Q: What does rev-vdW-DF2//r2SCAN+rVV10 give for the etch step (*O)(*Si)(*SiH)SiH + H(g) → (*O)(*Si)SiH2 + *SiH• (H• breaking the Si-Si dimer bond; O inserted in one of its back bonds) on (2×1) Si(100) with H on every dimer atom, one each (simulation cell with a 1.18 nm² cross-section parallel to the surface) (remark: not checked against measurements)?
A: The reaction energy relative to the separated reactants is -1.47 eV.

Q: What does r²SCAN give for C_{Si}–Ge_{Si} in beta-silicon nitride (charge -1, C1 symmetry, atom: the defect's C, with 3 N as neighbours) (remark: the defect has a further local mode, which wasn't calculated)?
A: The ω_E (stiffest axis, all other atoms clamped) is 933 cm-1, the Einstein wavenumber along the intermediate principal axis (all other atoms fixed) is 923 cm-1 and the ν̃_E (softest axis, all other atoms fixed) is 401 cm-1.

Task: estimate the HSE06 ΔSCF on r2SCAN geometries result for Mg_{Ti}–V_{O} in anatase titanium dioxide (I4₁/amd, tetragonal) (charge 0, atom: O with 2 Ti at 1.88 Å and 1 Mg at 2.01 Å, 2.0 Å from the defect) (remark: such values missed their lab check).
Answer: ΔE_B(O 1s) relative to the perfect crystal -0.39 eV

Q: What does B2GP-PLYP-D3(BJ)//ωB97X-D3(BJ) give for gaseous ZrO (name: zirconium monoxide) (remark: a ground state's spin is unsure)?
A: The electronic energy difference (triplet minus singlet) is 0.09 eV.